Simulation summary

PbO2 (plumbic oxide) (Pnma, orthorhombic), gallium incorporated on the lead sublattice (Ga(Pb)), 1 in every 8 substituted | r²SCAN | lattice constant a 8.103 Å | lattice constant b 3.477 Å | lattice constant c 5.598 Å | mean distance from the doped site to its 7 nearest neighbours 2.192 Å | change in volume per atom -1.515 %
IrAg2Zn8 intermetallic (Immm, orthorhombic), gold incorporated on the silver sublattice (Au(Ag)), 1 in every 8 substituted | r²SCAN | lattice constant a 4.186 Å | lattice constant b 6.858 Å | lattice constant c 11.43 Å | mean distance from the doped site to its 10 nearest neighbours 2.672 Å | change in volume per atom 0.354 %